{"formula": "CrBaO4", "sg": "I41/amd", "case": "(110) surface plane, 5.6 Å film", "xc": "AM05", "surface energy γ [J/m^2]": 0.35}
{"formula": "Cu9Ag", "sg": "P4/mmm", "case": "(110) surface plane, 7.3 Å film", "xc": "DFT (LDA)", "remark": "doubtful: it includes the strain energy of another functional's geometry", "surface energy γ [J/m^2]": 2.12}
{"formula": "Si7Ge2Sn5", "sg": "Cm", "xc": "HSEsol", "calculated largest gap near E_F [eV]": 0.308, "calculated HOMO-LUMO gap [eV]": 0.308}
{"formula": "RhIr3", "case": "(0001)-oriented film, about 11 Å thick", "xc": "SG4", "calculated E_g [eV]": 0.00}